- 2H-aluminium nitride: PBE0@PBE calculated band gap 6.2 eV [experimental value: band gap = 6.23 eV (wurtzite)]
- rhombohedral Li2NbO6Ta (R3): LDA calculated band gap 3.5 eV
- PbSiSn2 (Cm): PBEsol calculated band gap 0.0 eV
- tetragonal NbO4Ti(100) surface (I-4m2), t_film = 3.9 Å: HSE03 calculated band gap 0.0 eV